Task: estimate the WC result for a (001) film of RhAsTe (about 12 Å thick, with Sb for the outermost As).
Answer: IP 4.86 eV

Task: estimate the rev-vdW-DF2+SOC result for the (110) surface of SrV3O8 (C2/m) (4.7 Å film).
Answer: IP 5.78 eV

Task: estimate the AM05 result for the (0 1 0) surface of iron bismuth hafnium oxide FeBi₂HfO₆ (P2₁/c, #14) (6.0 Å thick).
Answer: IP 3.56 eV

Task: estimate the LDA result for an ultrathin sheet of Sb₆Se₂Te₇ (Cm, #8) (2 layers thick) (remark: doubtful).
Answer: IP 4.79 eV